Calculated properties

When ZnCrO4 (space group Cmcm) is calculated with r²SCAN+U, the magnetization M is 0.00 μ_B/atom.

When Cs2Ag2Cr3O11 (space group P1) is calculated with r²SCAN+U, the magnetization M is 0.00 μ_B/atom.

We ran r²SCAN on Mn2MoF7 (space group C2) and found that its magnetization M is 0.00 μ_B/atom.

We ran r²SCAN on Ar4CsKTe (space group R3m) and found that its magnetization M is 0.00 μ_B/atom.

When Y2MgSe4 (space group Fd-3m) is calculated with r²SCAN+rVV10, the magnetization M is 0.00 μ_B/atom.

When CsNaZrS3 (space group Cmcm) is calculated with r²SCAN+rVV10, the magnetization M is 0.00 μ_B/atom.

We ran r²SCAN on MgZnNBr (space group Pnma) and found that its magnetization M is 0.00 μ_B/atom.

We ran r²SCAN on In6TeO12 (space group R-3) and found that its magnetization M is 0.00 μ_B/atom.